PBEsol on HSE06 geometries run on cubic indium(III) oxide, substitutional iridium impurity at the indium site, charge +2, spin 1, on the In site with 6 O at a mean 2.18 Å, about Ci symmetry, nucleus: In with 6 O at 2.10 to 2.41 Å, 3.39 Å from the atom with the most spin, mean of 2 alike finished: ¹¹⁵In nuclear quadrupole coupling constant = 213 MHz, net spin within the atom's Voronoi cell = 0.014 electrons